DFT results

We ran HSE06 on orthorhombic intermetallic Nb3Ru6AlNi2 [Immm, no. 71] and found that its E_form is -0.32 eV atom⁻¹. We ran r2SCAN on tetragonal H4Pb2CuO4Br2 [P4mm, no. 99] and found that its maximum local spin moment is 0.664 μB and its median of the energy distribution of optical transitions is 6.892 eV.